First-principles data

rev-vdW-DF2 run on CHCHCHC* on N-precovered Ru(0001), 3.9 N nm⁻², cell cross-section 1.02 nm^2 (remark: this method missed its lab check on clean surfaces; the layer rearranges into a higher form than its reference, and a lower one may exist; the search may have missed a lower arrangement of the layer) finished: formation energy (against CH4(g) and H2(g)) = 3.89 eV, change in adsorption energy from the clean surface (positive if weaker) = 0.88 eV
r²SCAN+rVV10//rev-vdW-DF2 run on CH3N(C)CH* on Rh(111) (remark: the same calculation in rev-vdW-DF2 missed its lab check; the slab's lower magnetic state isn't used) finished: formation energy (against CH4(g), NH3(g) and H2(g)) = 3.86 eV
RPBE//rev-vdW-DF2 run on SiF2N(CH3)2/δ-Ni2Si(100) (Ni-terminated, axes b < a < c) (remark: the same calculation in rev-vdW-DF2 missed its lab check) finished: formation energy (against CH4(g), NH3(g), SiH4(g), HF(g) and H2(g)) = -1.20 eV
optB88-vdW//rev-vdW-DF2 run on Mo(cyclo[CCHCHCHCHCH]) adsorbed on Si-terminated tetragonal MoSi2(112) (remark: the same calculation in rev-vdW-DF2 missed its lab check) finished: formation energy (against Mo(s), CH4(g) and H2(g)) = 4.90 eV
rev-vdW-DF2 run on atomic H adsorbed on Mo(110) precovered with 5.3 H per nm², 1.12 nm² cell (remark: this method missed its lab check on clean surfaces) finished: formation energy (against H2(g)) = -0.87 eV, change in adsorption energy from the clean surface (positive if weaker) = -0.17 eV
r²SCAN+rVV10//rev-vdW-DF2 run on CH2CCC(ads) on the mixed Sc–Si termination of ScSi(010) (unit cell edges c < a < b) (remark: the same calculation in rev-vdW-DF2 missed its lab check) finished: formation energy (against CH4(g) and H2(g)) = 6.11 eV
optB88-vdW//rev-vdW-DF2 run on CH3CH2CH2 adsorbed on Si-terminated Mo3Si(110) (remark: the same calculation in rev-vdW-DF2 missed its lab check) finished: formation energy (against CH4(g) and H2(g)) = 1.22 eV
r²SCAN+rVV10//rev-vdW-DF2 run on Zn(dmap) adsorbed on Cu(111), dmap: 1-dimethylamino-2-propoxide (remark: the same calculation in rev-vdW-DF2 missed its lab check) finished: formation energy (against Zn(s), CH4(g), H2O(g), NH3(g) and H2(g)) = 3.62 eV
hybrid DFT (HSE06) run on interstitial H near the interface of Si3N4 on Si(001), 0.3 Å into the Si from interface 2, bonded to 1 N at charge +1, bonded to 1 N at charge -1, Fermi level at the VBM of Si, against H2 molecules (remark: one site in one model; not checked against measurements) finished: formation energy (charge +1) = -0.38 eV
HISS run on Cl on O's site in amorphous Ga-Zn oxide (Ga:Zn = 1:1), at an O site originally bonded to Ga at 1.84 Å, Ga at 1.89 Å, Zn at 1.91 Å, Fermi level at the conduction band minimum, against ½Cl2 and ½O2 (remark: a learned potential made the glass; not checked against measurements; one site in one model) finished: formation energy (charge +1) = 3.01 eV
hybrid DFT (HSE06) run on N occupying the oxygen site in amorphous 2:3:1 In-Ga-Zn oxide, averaged over 7 sites with the defect anion coordinated by 1 In and 2 Ga, EF at the CBM, referenced to ½N2 and ½O2 (remark: a learned potential made the glass; not checked against measurements, and a related check on crystals missed; a single hole may be bound too weakly) finished: formation energy (charge 0) = 4.68 eV
r²SCAN+rVV10//rev-vdW-DF2 run on CH3NC(ads) on TiSi2(021) (C49 structure, Si termination, a < c < b) (remark: the same calculation in rev-vdW-DF2 missed its lab check) finished: formation energy (against CH4(g), NH3(g) and H2(g)) = 2.79 eV